LaPtGe₃ (P2/m, No. 10), (110) slab, thickness t = 12.0 Å
functional: r2SCAN+SOC
density of states within about 0.2 eV of the Fermi level: 0.347 states/eV per atom

Ru₂PtCuAl₂ (Cmmm, No. 65), (100) slab, thickness t = 8.3 Å
functional: BLYP
density of states within about 0.2 eV of the Fermi level: 1.102 states/eV per atom

SrAgVTe₃ (P2₁/m, No. 11), (001) slab, thickness t = 9.4 Å
functional: DFT (PBEsol)
density of states within about 0.2 eV of the Fermi level: 0.526 states/eV per atom
spin polarisation near the Fermi level: 99.94 %
largest spin moment on one atom: 2.061 μB

lithium metal, (0001) thin film, with a thickness of about 15 Å
functional: LDA (VWN)
density of states within about 0.2 eV of the Fermi level: 0.528 states/eV per atom

AgCu₄ (P4/mmm, No. 123)
functional: r2SCAN meta-GGA
density of states within about 0.2 eV of the Fermi level: 0.291 states/eV per atom

YRu2CP (Cmcm), (100) surface, 3.7 Å film
functional: SOGGA
density of states within about 0.2 eV of the Fermi level: 0.524 states/eV per atom

La₆PtZn₅ (Cmmm, No. 65), (100) slab, thickness t = 7.8 Å
functional: vdW-DF3-opt1
density of states within about 0.2 eV of the Fermi level: 0.951 states/eV per atom

Ba4AgIn (P4/mmm)
functional: DFT (PBEsol)
density of states within about 0.2 eV of the Fermi level: 1.128 states/eV per atom
shear modulus (Hill average): 9.47 GPa
Young's modulus (Hill average): 23.68 GPa
elastic constant C11: 31.48 GPa
elastic constant C12: 8.65 GPa
elastic constant C13: 10.81 GPa

VMo₄Ge₃ (I4/mcm, No. 140), (101) slab, thickness t = 10.9 Å
functional: HSE06 hybrid DFT
density of states within about 0.2 eV of the Fermi level: 0.472 states/eV per atom

CaPtZn₂ (R3m, No. 160)
functional: MVS
density of states within about 0.2 eV of the Fermi level: 0.449 states/eV per atom
mean Fermi velocity: 6.909 10⁵ m/s

Ta₅Ru₃ (P4/mmm, No. 123), (110) slab, thickness t = 11.2 Å
functional: DFT (PBEsol)
density of states within about 0.2 eV of the Fermi level: 0.894 states/eV per atom

Rh5Ge3 (Pbam), (100) surface, 13.5 Å film
functional: r2SCAN meta-GGA
density of states within about 0.2 eV of the Fermi level: 0.619 states/eV per atom